At the SCAN+rVV10 level, Zr₂Nb₂Cr₆CoNi [#10] (in the Ta₂Nb₂Cr₆CoNi lattice) shows a calculated band-gap energy of 0.00 eV.

According to TASK, InSbSe₃ [#156] has an electron effective mass of 0.33 m0.

At the PET-MAD-S 1.6 (machine-learned potential) level, Pb2GeTe3 [Immm] (remark: without LO-TO splitting) shows a top zone-centre optical mode of 110 1/cm.

At the DFT (PBEsol) level, Cu₃AsS₄ [#215] (under uniaxial strain of +3% in the [001] direction) shows a N(E) within ~0.2 eV of E_F of 0.326 states/eV per atom, an E_strained − E_unstrained of 2.356 meV/atom and a tension-positive uniaxial stress of 1.578 GPa.

At the PBEsol+SOC level, Ti3Cu4 [I4/mmm] shows a net magnetization of 0.06 μ_B/atom.

According to HSE06 hybrid DFT, Ag₇Pb [#225] has a volume of 19.0 Å³ per atom.

According to PET-MAD-S 1.6 (machine-learned potential), Ta₅Sn₃ [#140] has a lowest zone-center optical phonon frequency (negative if imaginary) of 46.81 1/cm.

According to DFT (PBEsol), Sc₅Ni [#12] (under 8 GPa pressure) has a volume of 18.7 Å³ per atom.